DFT results

CsCuNpS3 (Cmcm) by DFT-r2SCAN => heat of formation -1.57 eV per atom
NaSrZnSiC6 (P3m1) by DFT-r2SCAN => heat of formation -0.16 eV per atom
CuV2O5 (P1) by DFT-r2SCAN => heat of formation -2.19 eV per atom
Ti2GeO6 (Pbcn) by DFT-r2SCAN => heat of formation -2.80 eV per atom
CuSi5(P2O7)6 (P-1) by DFT-r2SCAN => heat of formation -2.34 eV per atom
Ir2TaGa (I4/mmm) by DFT-r2SCAN => heat of formation -0.66 eV per atom
Mg4GeS2 (Fd-3m) by DFT-r2SCAN => heat of formation -0.87 eV per atom
TcB6O12 (P-1) by r2SCAN+rVV10 => heat of formation -2.23 eV per atom
Zr10Ga4Sn3 (P31m) by DFT-r2SCAN => heat of formation -0.60 eV per atom
HgSc2HfS6 (I4_1/amd) by DFT-r2SCAN => heat of formation -1.67 eV per atom
Al2Te2S (Cc) by r2SCAN+rVV10 => heat of formation -0.70 eV per atom
Ca8Gd15CuO32 (C2/m) by DFT-r2SCAN => heat of formation -3.34 eV per atom
Sr2SnO (Cmcm) by HSEsol => heat of formation -1.76 eV per atom
Ta37Se30 (Pm), nonmagnetic calculation by r2SCAN+rVV10 => heat of formation -0.65 eV per atom
HgCd2Se3 (Cc) by r2SCAN+rVV10 => heat of formation -0.56 eV per atom
NaAcTe2 (R-3m) by r2SCAN+rVV10 => heat of formation -1.66 eV per atom
LaPrHo2Sb2Se2 (I4/mmm) by DFT-r2SCAN => heat of formation -1.75 eV per atom
Ti7In2B12 (P-6m2) by DFT-r2SCAN => heat of formation -0.97 eV per atom
SiTeCl2 (Cmcm) by DFT-HSE06 => heat of formation -0.86 eV per atom
MgBe4Se5 (I-4) by r2SCAN+rVV10 => heat of formation -1.01 eV per atom
In11Si12AsSe36 (P321) by HSE06+D3 => heat of formation -0.57 eV per atom
ScRhO3 (R-3) by DFT-r2SCAN => heat of formation -2.31 eV per atom
hübnerite (manganese tungstate) by DFT-HSE06 => heat of formation -2.16 eV per atom [experimental value: formation enthalpy = -1305 kJ/mol (monoclinic, 298 K)]
Bi16Ge3Si9O47(O2) (P1) by DFT-HSE06 => heat of formation -1.85 eV per atom
CsSnP3 (R-3m) by vdW-DF-cx => heat of formation -0.30 eV per atom
LaSbS3 (R3c) by HSEsol => heat of formation -1.32 eV per atom
Ba2Sr2O(O2)3 (P4/mmm) by DFT-HSE06 => heat of formation -2.01 eV per atom
CsInO2 (Pna21) by DFT-r2SCAN => heat of formation -1.67 eV per atom
NaHoGe2Te4 (Pbam) by r2SCAN+rVV10 => heat of formation -0.78 eV per atom
HoMoO4Cl (C2/m) by DFT-r2SCAN => heat of formation -2.75 eV per atom
BaY2O4 (Pmmn) by r2SCAN+rVV10 => heat of formation -3.56 eV per atom
Zn28PdO30 (Cm) by DFT-HSE06 => heat of formation -1.45 eV per atom